Simulation summary

## monoclinic ordered HfSe1.5S0.5 in Cm, monoclinic
PBE+D3(BJ) results
formation energy from the elements: -1.43 eV/atom

## SnGeO4 in Pnc2
DFT-HSE06 results
calculated largest E_g near the Fermi energy: 3.198 eV
calculated HOMO-LUMO gap: 3.198 eV

## rhombohedral Cu3TaSeS3 in R3m, rhombohedral
DFT (LDA) results
remark: doubtful: it includes the strain energy of another functional's geometry
formation energy from the elements: -0.59 eV/atom

## orthorhombic Li2TaNbO6 in Amm2, orthorhombic, neutral lithium vacancy, 30 atoms/cell
DFT-PBE results
mean radial shift ⟨Δr⟩ of the defect's first neighbours (negative if inward): 0.164 angstrom
largest atomic shift in the host crystal: 0.269 angstrom

## orthorhombic ordered Hf0.5Ti1.5N in Amm2, orthorhombic, (010) facet, 13.9 Å thin film
DFT-r2SCAN results
vacuum work function: 3.61 eV

## monoclinic Li2AgBr3 in C2/m, monoclinic
DFT-PBE results
mean atomic volume: 22.6 Å³ per atom

## hexagonal Rh2Al5 in P63/mmc, hexagonal, nickel substitutional on rhodium (9-fold site), sublattice concentration 1/8
DFT-PBE results
electronic density of states near the Fermi level (within about 0.4 eV): 0.208 states/eV per atom

## D022 TaAl3, (100) facet, 7.7 Å thin film
DFT (LDA) results
vacuum work function: 4.56 eV
lab value: TaAl3 (phase not stated): work function = 3 eV (1500 K, approximate)

## Na9SbP2 in Immm
revPBE+D3 results
elastic Debye temperature θ_D: 265.4 K

## cubic Zr3TaC4 in Pm-3m, cubic
LAK results
remark: doubtful: it includes the strain energy of another functional's geometry
formation energy referenced to the Fm-3m phases of TaC and ZrC: -15.62 meV/atom

## tetragonal FeSe in P4/nmm, tetragonal, free-standing 2D crystal, 2-layer
DFT (LDA) results
remark: doubtful
electronic density of states near the Fermi level (within about 0.2 eV): 0.732 states/eV per atom

## ceria (CeO2) in Fm-3m
RPBE results
formation energy from the elements: -3.29 eV/atom
lab value: formation enthalpy = -1089 kJ/mol (fluorite, 298 K)

## monoclinic ordered Hf0.5Zr0.5O2 in P21, monoclinic, (001) facet, 5.2 Å thin film
DFT-PBE results
remark: doubtful: it includes the strain energy of another functional's geometry
γ_surf: 2.12 J/m^2

## GeSe, free-standing 2D crystal
HSE03 results
calculated band gap: 1.45 eV

## cubic Cs2SiF6 in Fm-3m, cubic, antimony substitutional on silicon, sublattice concentration 1/4
DFT-PBE results
substitution energy E_sub: 6.20 eV

## trigonal NbSi2 in P3112, trigonal, germanium substitutional on silicon, sublattice concentration 1/18
DFT-PBEsol results
lattice parameter a: 4.777 angstrom
lattice constant c: 6.583 angstrom
average nearest-neighbor distance at the 14-coordinate dopant site: 2.861 angstrom
change in cell volume per atom: 0.566 %

## trigonal HfSSe in P3m1, trigonal
PBE+D3(BJ) results
formation energy from the elements: -1.52 eV/atom

## orthorhombic CoFe in Cmmm, orthorhombic
DFT-PBEsol results
electronic density of states near the Fermi level (within about 0.2 eV): 0.884 states/eV per atom
spin polarization around the Fermi energy: -62.42 %
maximum local spin moment: 2.571 μ_B
lab value: CoFe (ordered CsCl type, Pm-3m): ordered moment = 3.05 μB (for Fe, approximate)

## CsRb3IrCuC4 in P3m1, (11-20) surface, 10.9 Å film
DFT-HSE06 results
calculated smallest direct gap: 0.987 eV

## hexagonal ordered Ge1.5Si1.5N4 in P-6, hexagonal, indium substitutional on germanium, sublattice concentration 1/6
AM05 results
remark: doubtful: the moment doesn't fit the electron count, so bands are partly filled on this k-mesh
calculated largest E_g near the Fermi energy: 2.523 eV
calculated HOMO-LUMO gap: 0.000 eV

## monoclinic InSn in C2/m, monoclinic
optB88-vdW results
remark: doubtful: it includes the strain energy of another functional's geometry
formation energy from the elements: 0.12 eV/atom

## monoclinic P2Se3 in P21/c, monoclinic, free-standing 2D crystal, 3-layer
PBE+D3(BJ) results
ionization energy: 5.24 eV

## VMoCo3Ni in C2
revPBE results
remark: doubtful
mean atomic volume: 12.1 Å³ per atom

## L12 PdAu3
DFT-PBEsol results
lattice parameter a: 4.027 angstrom